* InGaZnO4 in a low-density amorphous state at 5.24 g/cm³, Zn atom (bonded to 4 O; 2.16 Å from the defect) at an O vacancy holding one H (charge -1; as H on metal; the missing O was bonded to 2 In and 1 Zn; nearest metals In at 1.6 Å, In at 1.8 Å, Zn at 2.2 Å, Zn at 2.6 Å and In at 3.4 Å): r²SCAN (remark: not checked against measurements; a learned potential made the glass; metals trap two of the electrons, and in HSE06 such forms are almost never as stable as charge +1; without the cell's charged background, about 0.2 eV higher per unit of positive charge; with the core hole its sign may differ) initial-state chemical shift of the Zn 1s binding energy from its mean in the defect-free film -0.39 eV, initial-state chemical shift of the Zn 1s XPS binding energy from the same atom's defect-free value -0.48 eV
* amorphous oxide with a metal composition of In:Ga:Zn = 5:1:6, Zn atom (bonded to 5 O; 3.85 Å from the defect) at interstitial H (charge -1; as H on metal; nearest metals Zn at 1.6 Å, Zn at 1.7 Å, In at 2.7 Å, In at 3.4 Å and Ga at 3.6 Å): r²SCAN (remark: not checked against measurements; a learned potential made the glass; usually not the lowest form at this charge; includes a lasting rearrangement of the glass; without the cell's charged background, about 0.2 eV higher per unit of positive charge; with the core hole its sign may differ) initial-state chemical shift of the Zn 1s binding energy from its mean in the defect-free film -0.12 eV, initial-state chemical shift of the Zn 1s XPS binding energy from the same atom's defect-free value -0.34 eV